DFT results

Within DFT-r2SCAN, Rh4InGa3 (I4/mmm) is found to have a reflectance (450 nm) of 48 %, a reflectance (550 nm) of 46 %, a reflectance (633 nm) of 47 % and a reflectance (650 nm) of 48 %.
NiPt<sub>8</sub>Y<sub>3</sub> (Cm, No. 8) was studied in DFT-r2SCAN, where its volume equals 18 Å³ per atom.